Simulation summary

At the MACE-MPA-0 (machine-learned potential) level, HgZn₄STe₄ (space group R3m) shows a GH of 18.11 GPa, a VRH Young's modulus of 47.84 GPa, a C11 of 69.30 GPa, a C12 of 33.73 GPa, a C13 of 26.03 GPa and a C33 of 90.79 GPa.